Simulation summary

beta-Ga₂O₃ (C2/m) containing 1.6×10²¹ iodine atoms per cubic centimeter in place of 2.78% of its oxygen atoms, periodic array of neutral dopants, site beside 3 Ga (1 of them tetrahedral), at the undoped r2SCAN lattice, no spin-orbit coupling by HSE06 on r2SCAN geometries (remark: not checked against measurements; forms that distort the whole host were lower) -> change in energy with doping of the lowest level arising from valence band edge splitting -0.146 eV, spectral weight in the lowest-energy level arising from valence band edge splitting 53 %, doping-induced shift of the second-lowest sublevel of the split valence band edge -0.050 eV, spectral weight w of the second-lowest-lying state split from the VB edge 18 %, shift on doping of the third-lowest level into which the valence band edge splits 1.068 eV, spectral weight of the third-lowest level into which the valence band edge splits 13 %
1.0×10²¹ cm⁻³ Al-doped SiC (polytype 4H, P63mc, C-site dopant fraction 2.08%), ordered array of neutral impurities on hexagonal (h) sites, 4 nearest-neighbor Si, pure host's r2SCAN lattice, local symmetry 3m, spin-orbit coupling neglected by r²SCAN (remark: not checked against measurements; another form is close in energy, and other methods may prefer it; the valence band edge is ill-defined) -> shift of the lowest majority-spin VBM-derived level upon doping -0.202 eV, spectral weight of the lowest majority-spin VBM-derived level 72 %, ΔE_VBM (doped − undoped, 2nd-lowest sublevel, maj. spin) 0.917 eV, spectral weight of the second-lowest-energy component of the split valence band maximum in the majority-spin channel 22 %
1.3×10²¹ cm⁻³ Sn-doped SiC (polytype 4H, P63mc, C-site dopant fraction 2.78%), ordered array of neutral impurities on hexagonal (h) sites, 4 nearest-neighbor Si, pure host's r2SCAN lattice, local symmetry 3m, spin-orbit coupling neglected by LAK on r2SCAN geometries (remark: not checked against measurements; another form is close in energy, and other methods may prefer it; the valence band edge is ill-defined) -> change in energy with doping of the lowest level arising from valence band edge splitting -0.213 eV, spectral weight in the lowest-energy level arising from valence band edge splitting 76 %, doping-induced shift of the second-lowest sublevel of the split valence band edge 1.423 eV, spectral weight w of the second-lowest-lying state split from the VB edge 17 %
4H-SiC (P63mc) at a substitutional Al doping level of 7.6×10²⁰/cm³ (1.56% of Si lattice sites), ordered array of neutral impurities on hexagonal (h) sites, 4 nearest-neighbor C, pure host's r2SCAN lattice, local symmetry 3m, spin-orbit coupling neglected by HSE06 on r2SCAN geometries (remark: not checked against measurements; another form is close in energy, and other methods may prefer it) -> change in energy with doping of the lowest level arising from valence band edge splitting -0.359 eV, spectral weight in the lowest-energy level arising from valence band edge splitting 8 %, doping-induced shift of the second-lowest sublevel of the split valence band edge 0.110 eV, spectral weight w of the second-lowest-lying state split from the VB edge 91 %
Sb-substituted 3C-SiC (F-43m, 1.56% of the C sublattice, dopant concentration 7.6×10²⁰ cm⁻³), non-SOC calculation, ordered array of neutral impurities, host at its undoped r2SCAN lattice constants by HSE06 on r2SCAN geometries (remark: not checked against measurements; the valence band edge is ill-defined) -> change in energy with doping of the lowest level arising from valence band edge splitting -0.190 eV, spectral weight in the lowest-energy level arising from valence band edge splitting 59 %, doping-induced shift of the second-lowest sublevel of the split valence band edge 0.362 eV, spectral weight w of the second-lowest-lying state split from the VB edge 38 %
InAs (F-43m) with Ge on 6.25% of the As sites (1.1×10²¹ cm⁻³), periodic array of neutral dopants, at the undoped r2SCAN+rVV10 lattice, no spin-orbit coupling by LAK on r2SCAN geometries (remark: not checked against measurements) -> change in energy with doping of the lowest level arising from valence band edge splitting -0.642 eV, spectral weight in the lowest-energy level arising from valence band edge splitting 8 %, doping-induced shift of the second-lowest sublevel of the split valence band edge 0.206 eV, spectral weight w of the second-lowest-lying state split from the VB edge 91 %
P6₃mc phase of ZnO with 1.39% of its zinc atoms replaced by gallium (5.9×10²⁰ cm⁻³), non-SOC calculation, ordered array of neutral impurities, host at its undoped r2SCAN lattice constants by LAK on r2SCAN geometries (remark: not checked against measurements) -> change in energy with doping of the lowest level arising from valence band edge splitting -0.268 eV, spectral weight in the lowest-energy level arising from valence band edge splitting 11 %, doping-induced shift of the second-lowest sublevel of the split valence band edge 0.007 eV, spectral weight w of the second-lowest-lying state split from the VB edge 86 %
tungsten-doped R3m InGaZnO₄ with a dopant concentration of 3.1×10²¹ cm⁻³ (25% of the zinc sites), Ga and Zn on separate crystal planes, periodically arranged neutral dopants, cell fixed to the undoped r2SCAN one, site point group m, spin-orbit interaction omitted by r²SCAN (remark: not checked against measurements; another form is close in energy, and other methods may prefer it; its carriers are neither clearly free nor bound; the valence band edge is ill-defined) -> shift of the lowest majority-spin VBM-derived level upon doping -1.170 eV, spectral weight of the lowest majority-spin VBM-derived level 8 %, ΔE_VBM (doped − undoped, 2nd-lowest sublevel, maj. spin) -1.062 eV, spectral weight of the second-lowest-energy component of the split valence band maximum in the majority-spin channel 7 %, shift on doping of the third-lowest level into which the valence band edge splits (majority spin) -0.941 eV, spectral weight of the third-lowest level into which the valence band edge splits (majority spin) 9 %
3.0×10²¹ cm⁻³ Sb-doped SiC (polytype 4H, P63mc, C-site dopant fraction 6.25%), ordered array of neutral impurities on hexagonal (h) sites, 4 nearest-neighbor Si, pure host's r2SCAN lattice, local symmetry 3m, spin-orbit coupling neglected by r²SCAN (remark: not checked against measurements; another form is close in energy, and other methods may prefer it; the valence band edge is ill-defined) -> shift of the lowest majority-spin VBM-derived level upon doping -0.390 eV, spectral weight of the lowest majority-spin VBM-derived level 65 %, ΔE_VBM (doped − undoped, 2nd-lowest sublevel, maj. spin) 1.776 eV, spectral weight of the second-lowest-energy component of the split valence band maximum in the majority-spin channel 24 %
4H-SiC (P63mc) at a substitutional Al doping level of 7.6×10²⁰/cm³ (1.56% of C lattice sites), ordered array of neutral impurities on hexagonal (h) sites, 4 nearest-neighbor Si, pure host's r2SCAN lattice, local symmetry 3m, spin-orbit coupling neglected by r²SCAN (remark: not checked against measurements; another form is close in energy, and other methods may prefer it) -> shift of the lowest majority-spin VBM-derived level upon doping -0.126 eV, spectral weight of the lowest majority-spin VBM-derived level 82 %, ΔE_VBM (doped − undoped, 2nd-lowest sublevel, maj. spin) 1.074 eV, spectral weight of the second-lowest-energy component of the split valence band maximum in the majority-spin channel 14 %
In₂O₃ in the Ia-3 structure with 3.12% substitution of In by Ta (9.5×10²⁰ cm⁻³), periodically repeated neutral dopants, site with 6 O neighbors and point symmetry 2, r2SCAN lattice constants of the pristine host, no SOC by TASK on r2SCAN geometries (remark: not checked against measurements; another form is close in energy, and other methods may prefer it) -> change in energy with doping of the lowest level arising from valence band edge splitting -0.300 eV, spectral weight in the lowest-energy level arising from valence band edge splitting 9 %, doping-induced shift of the second-lowest sublevel of the split valence band edge -0.060 eV, spectral weight w of the second-lowest-lying state split from the VB edge 81 %